Calculated properties

At the HSE06 level, trigonal GaAl₂P₃ (space group No. 156) (-1.6% uniaxial strain along [0001]) shows a calculated minimum direct band gap of 2.856 eV.
According to r2SCAN, orthorhombic TaPSe (space group No. 71) has a N(E) within ~0.4 eV of E_F of 0.360 states/eV per atom.
At the DSH level, Ruddlesden–Popper K₂SrTa₂O₇ (at 12 GPa) shows a calculated minimum direct band gap of 5.499 eV.
At the r2SCAN level, triclinic ScInTeS₅ (space group No. 1) shows a B_0 of 18 GPa.